Simulation summary

α-cristobalite SiO₂(101) with 4.9 Q3 silanols (single Si-OH) per nm², reaction O-Zr(MeCp)2(OMe)* + O3 → O-Zr(MeCp)(OMe)(MeCpO3)* (oxidant's insertion; following O-H* + Zr(MeCp)2Me(OMe) → O-Zr(MeCp)2(OMe)* + CH4; the grafted Zr is bonded to one O of the surface), 1.63 nm² cell
functional: rev-vdW-DF2//r2SCAN+rVV10
remark: not checked against measurements
adsorption energy before reaction (negative if bound): -0.65 eV
reaction energy (from the separated reactants to the product): -0.88 eV
reaction energy (from the separated reactants to the product, at the best site found): -0.97 eV

adsorbate-free anatase TiO₂(101), reaction AlMe2(OiPr) → AlMe(OiPr)* + Me* (dissociative adsorption), 1.16 nm² cell
functional: HSE06-D3(BJ)//r2SCAN+rVV10
remark: not checked against measurements
adsorption energy before reaction (negative if bound): -2.72 eV
reaction energy (from the separated reactants to the product): -2.97 eV
reaction energy (from the separated reactants to the product, at the best site found): -3.19 eV

Si(100)-(2×1), with one Cl on each dimer atom, etch step (*Ge)2(*GeCl)SiCl + Cl2(g) → (*Ge)(*GeCl)SiCl2 + *GeCl (Cl2 breaking the Si-Ge back bond; Ge in place of three of the site's Si neighbours), 1.18 nm² cell
functional: r2SCAN+rVV10
remark: not checked against measurements
adsorption energy before reaction (negative if bound): -0.18 eV
reaction energy (from the separated reactants to the product): -1.39 eV

hydroxylated rutile SnO₂(110) at terminal and bridging OH coverages of 4.7 and 4.7 per nm², reaction OH* + HCOOH → O2CH* + H2O (surface group's replacement), 1.29 nm² cell
functional: RPBE//r2SCAN+rVV10
remark: not checked against measurements; sensitive to the slab's thickness
adsorption energy before reaction (negative if bound): -0.18 eV
reaction energy (from the separated reactants to the separated products): 0.26 eV
reaction energy (from the separated reactants to the separated products, at the best site found): 0.09 eV
reaction energy (from the separated reactants to the adsorbed products, before desorption): -0.17 eV
desorption energy of the gaseous product: 0.43 eV